Calculated properties

Al2In2CaSrTeSe7 (P1, #1)
functional: M06-SX
remark: doubtful: it includes the strain energy of another functional's geometry
energy of mixing from SrCaIn2Al2Te8 and SrCaIn2Al2Se8 in the P422 structure: 9.207 meV/atom